First-principles data

FeCo4Ni7 (P-1), (001) surface, 18.0 Å film
functional: HSE06
remark: doubtful: it includes the strain energy of another functional's geometry
surface energy per unit area: 1.6 J/m^2

alpha-tellurium(IV) oxide, (100) face, 7.3 Å thin film
functional: PBEsol
surface energy per unit area: 0.4 J/m^2

InSc4GeC2 (P-6m2, #187), (11-20) face, 4.9 Å thin film
functional: r2SCAN
surface energy per unit area: 1.6 J/m^2

ramsdellite titanium(IV) oxide, (100) face, 18.8 Å thin film
functional: WC
remark: doubtful: it includes the strain energy of another functional's geometry
surface energy per unit area: 0.6 J/m^2
measured: TiO2 (rutile, P42/mnm): mean surface energy = 2.2 J/m² (calorimetry)

Zr2CuSi4 (zirconium copper silicide) (Cmcm, #63), (001) face, 7.3 Å thin film
functional: LDA
remark: doubtful: it includes the strain energy of another functional's geometry
surface energy per unit area: 2.1 J/m^2

Sn2Si3C4Ge (Imm2), (010) surface, 6.9 Å film
functional: r2SCAN+SOC
remark: doubtful: it includes the strain energy of another functional's geometry
surface energy per unit area: 1.3 J/m^2

Y5AsSb4 (I4/mmm), (100) surface, 8.6 Å film
functional: HSE12
remark: doubtful: it includes the strain energy of another functional's geometry
surface energy per unit area: 1.1 J/m^2

Au5In2Sb2 (gold indium antimonide) (P-3m1, #164), (11-20) face, 8.2 Å thin film
functional: PET-OMat-S (machine-learned potential)
remark: doubtful: the cells may differ in a second way, such as a distortion that only some of them made, so their differences needn't come from the stated change
surface energy per unit area: 0.4 J/m^2

AgGaS2 (Pmn21), (100) surface, 7.8 Å film
functional: PET-OMat-S (machine-learned potential)
surface energy per unit area: 0.1 J/m^2

RaCa2Sb2 (P-3m1), (10-11) surface, 11.9 Å film
functional: r2SCAN
surface energy per unit area: 0.4 J/m^2

InCdPSe (R3m, #160), (11-20) face, 10.5 Å thin film
functional: PBEsol
surface energy per unit area: 0.5 J/m^2

Mn3Rh (Pm-3m), (111) surface, 6.2 Å film
functional: PBEsol
remark: doubtful
surface energy per unit area: 2.6 J/m^2